Within PET-OMAD-S (machine-learned potential), the point defect Y$_\text{Ca}$ (site 3 of 5) in intermetallic SrCa$_{11}$ (P4/mmm) (1 in 22) is found to have an energy of substitution of 0.44 eV.
Within hybrid DFT (HSE06), intermetallic TaMnCo$_2$ (110) (Fm$\bar{3}$m) (8.3 Å film) is found to have a net magnetic moment μ of 1.51 Bohr magnetons per atom.
Within hybrid DFT (HSE06), a (11$\bar{2}$0)-oriented surface of radium cadmium arsenide RaCd$_2$As$_2$ (P$\bar{3}$m1) (6.8 Å film) is found to have a γ$_{surf}$ of 0.53 J/m².
Within DFT (r2SCAN), CdAlBiTe (Cm) is found to have a calculated energy band gap of 0.38 eV.
intermetallic La$_2$Au (001) (Pnma) (4.7 Å film) was studied in DFT-PBEsol, where its work function φ equals 2.67 eV.
intermetallic MoPd$_5$ (010) (Cmmm) (17.4 Å film) was studied in r2SCAN+SOC, where its γ$_{surf}$ equals 1.53 J/m².
Within r2SCAN+rVV10, a (100)-oriented surface of cobalt nickel indium antimonide CoNiInSb (P2$_1$) (14.6 Å film) is found to have a γ$_{surf}$ of 0.83 J/m².
Within DFT (LDA), intermetallic Ti$_3$Cu$_2$Al$_4$ (001) (C2/m) (13.5 Å film) (remark: doubtful: it includes the strain energy of another functional's geometry) is found to have a γ$_{surf}$ of 1.86 J/m².
Within MVS, the neutral point defect V$_\text{K}$ (site 1 of 2) in K$_4$N$_6$O$_{12}$Ru (R$\bar{3}$) (46-atom cell) is found to have a total spin magnetic moment of the cell of 1.029 μB and a largest on-site spin moment of 0.361 μB.
AgAlSeS (I212121) was studied in WC, where its directional harmonic mean hole mass ⟨1/m$_h$*⟩⁻¹ equals 1.013 m_e.
Within r2SCAN+D3(BJ), V2Se (P4/nmm) is found to have a unit cell dimension a of 3.128 Å and a unit cell dimension c of 9.485 Å.
Within DFT-PBEsol, the point defect Si$_\text{O}$ (6-fold site) in potassium niobium oxide KNbO$_3$ (Amm2) (1 in 18) (remark: doubtful: differences from other cells or methods may come from unequal k-meshes, smearings or other settings) is found to have a largest on-site spin moment of 0.647 μB.
Within rev-vdW-DF2, a sheet of AgPbI3 (Cmc21) (1 layer) is found to have a formation energy per atom of -0.66 eV per atom.
intermetallic Nb$_3$Rh (P4/mmm) was studied in DFT (r2SCAN), where its near-Fermi-level density of states (DOS, window half-width ≈ 0.4 eV) equals 0.851 states/eV per atom.
MnB3 (C2/m) was studied in mTASK, where its net magnetic moment μ equals 0.45 Bohr magnetons per atom.
rutile O$_2$W (P4$_2$/mnm) was studied in hybrid DFT (HSE06), where its near-Fermi-level density of states (DOS, window half-width ≈ 0.4 eV) equals 0.183 states/eV per atom.
Within DFT (r2SCAN), the magnesium aluminum niobium carbide Mg$_2$AlNb$_6$C$_3$ (Cm) is found to have a volumetric mass density of 5.995 g/cc, a nearest-neighbor distance averaged over all atoms of 2.381 Å, a unit cell dimension a of 5.417 Å, a b of 9.379 Å, a unit cell dimension c of 7.515 Å and a cell angle beta (conventional cell) of 103.9 deg.
Within rMS-RPBEl, an isolated sheet of zirconium tin telluride ZrSnTe$_4$ (P2/m) (2 layers) is found to have a work function φ of 5.18 eV.
Within DFT-PBEsol, the point defect Al$_\text{Zn}$ (site 1 of 3) in MgSSeZn (Cm) (1 in 9) (remark: doubtful) is found to have an energy of substitution of 0.86 eV.
Within DFT-PBEsol, the barium strontium lutetium oxide Ba$_2$SrLu$_4$O$_9$ (R3) is found to have a formation energy per atom of -3.31 eV per atom.
the calcium manganese ruthenium germanide CaMnRuGe$_2$ (I$\bar{4}$m2) was studied in DFT (r2SCAN), where its unit cell dimension a equals 4.042 Å and its unit cell dimension c equals 10.96 Å.
Within optB88-vdW, As$_2$La$_4$SbTe (P2/m) is found to have a near-Fermi-level density of states (DOS, window half-width ≈ 0.4 eV) of 0.342 states/eV per atom.
intermetallic Ti$_2$Ru$_3$Ni$_2$Al$_3$ (110) (P4mm) (4.3 Å film) was studied in PBEsol+DMFT, where its largest lasting magnetic moment of any d shell in the paramagnetic regime equals 0.171 μB, its largest unscreened (instantaneous) d-shell local moment equals 1.577 μB and its m*/m$_{band}$ equals 1.200.
A neutral Pb-on-Br antisite (site 2 of 2) in Na2PbMnBr6 (R3) (30-atom cell, from the pure elements) was studied in PET-OMat-S (machine-learned potential), where its defect formation energy equals 3.71 eV.